Computed values

Q: What does r2SCAN with semicore states give for an O atom (bonded to 2 Ga and 1 Zn at 1.82 to 1.94 Å) in InGaZnO4 with an amorphous structure (pristine structure from quench run 7) (remark: such values missed their lab check; a learned potential made the glass)?
A: The ¹⁷O quadrupole coupling C_Q (eQV_zz/h) is 3.77 MHz.